Calculated properties

Formula; Theory; Remark; Energy of the substitutional O above the most stable state of O there [eV]; Energy of the interstitial O above the most stable state of O there [eV]
O diffusion along the Σ7 (321)[-111] symmetric tilt grain boundary in fcc Ir; r²SCAN; this method missed its lab check; 0.00; 0.20
O diffusion along the Σ = 5 symmetrical [001] tilt boundary on the (210) plane in body-centred cubic Nb; r²SCAN; this method missed its lab check; 1.31; 0.00